Compound, Theory, Height h of Sc above the top atoms of the bare surface [Å], Sc displacement from the ideal lattice site [Å], Shortest Sc–Co distance [Å], Shortest Sc–Si distance [Å], Partial charge on Sc from Bader analysis [e], Δr_max (host atoms) [Å]
Sc substituting for one Si atom at a depth of 3.0 Å in Co/Si-terminated CoSi(100), rev-vdW-DF2, -2.88, 0.11, 2.44, 2.70, 1.30, 0.29